First-principles data

ωB97M-V/SMD//B3LYP-D4 run on Si–N bond cleavage by aqueous OH⁻ in the silicon nitride cluster model Si(NH2)3-NH2, 1 further explicit water, etchant at 1 mol/L, associative path (remark: this method missed its lab check; with so few waters the separated reactants lie too high, so the etchant seems too reactive) finished: electronic energy of the first transition state (Si-O bond formation) relative to the separated reactants = 13.1 kJ/mol, Eel(INT1, adduct) − Eel(separated reactants) = -23.7 kJ/mol, ΔE_elec of the H-transfer transition state TS2 vs. separated reactants = -15.8 kJ/mol, INT2 (adduct) electronic energy relative to infinitely separated reactants = -31.9 kJ/mol, relative electronic energy of intermediate 3 (adduct, separated reactants as zero) = -33.6 kJ/mol, third-step (Si–N bond scission) transition-state electronic energy relative to the reactants at infinite separation = -11.7 kJ/mol